Computed values

| compound | symmetry | method | result |
|---|---|---|---|
| monoclinic C3H9Br2N | P21/c, No. 14 | HSE | calculated direct gap Eg^dir 5.72 eV; calculated band gap with SOC 5.63 eV |
| rhombohedral Y-Sc-Rh-Zn compound YSc2Rh4Zn | R-3m, No. 166 | r²SCAN | interband ε2 at 0.5 eV 45; interband ε2 at 0.75 eV 58; interband ε2 at 1 eV 47; interband ε2 at 1.25 eV 37; interband ε2 at 1.5 eV 20; interband ε2 at 2 eV 13 |
| MnIr3 | Pmmn | r²SCAN | magnitude of ms(Mn) with SOC 3.39 μ_B |
| monoclinic calcium silver plutonium oxide (Ca2AgPuO6) | C2/m, No. 12 | r²SCAN | magnitude of ms(Pu) with SOC 1.09 μ_B |
| tetragonal Pd-Ag-Zn compound Pd4AgZn5 | P4/mmm, No. 123 | r²SCAN | mean ε2 over 800–2500 nm (interband only, no Drude term) 19 |
| trigonal sodium thallium uranium fluoride (NaTlUF6) | P-31c, No. 163 | HSE | calculated direct gap Eg^dir 3.54 eV |
| Zn2GeF8 | C2/m | r²SCAN | heat of formation -2.57 eV atom⁻¹ |
| rhombohedral ordered Hf0.75Ti0.25Fe2 | R3m, No. 160 | r²SCAN | modulus of rigidity 95.0 GPa; tensile modulus 236 GPa; Poisson's ratio (μ) 0.24; theoretical density 10 g/cc; bulk modulus (K) 152 GPa; universal anisotropy index A^U 0.13 |
| tetragonal calcium zinc antimonide (Ca5Zn2Sb) | I4/mcm, No. 140 | r²SCAN | NN Zn–Zn separation 2.55 Å; first-neighbor distance r(Ca–Zn) 3.15 Å; first-neighbor distance r(Ca–Sb) 3.34 Å |
| tetragonal calcium magnesium bismuth nitride (Ca2MgBiN) | P4/mmm, No. 123 | r²SCAN | volume-normalized absorption cross section of a small nanosphere in water (400–700 nm) 5.3 μm²/μm³; volume-normalized absorption cross section of a small nanosphere in water (700–1350 nm) 2.6 μm²/μm³ |
| tetragonal Ti-Co-Cu-Al compound Ti2Co2CuAl5 | P4/mbm, No. 127 | r²SCAN | real part of the relative permittivity at 633 nm -3.4; imaginary part of the dielectric constant at a wavelength of 633 nm 23 |
| triclinic barium tantalum sulfide (Ba11Ta6S26) | P1, No. 1 | r2SCAN+rVV10 shifted to the HSE06 gap | n(0) 2.66; ε∞ 7.09; n(589 nm) 3.12; birefringence Δn at long wavelengths 0.017; birefringence (λ = 589 nm) 0.058; E_onset (direct absorption, α = 1/μm) 1.69 eV |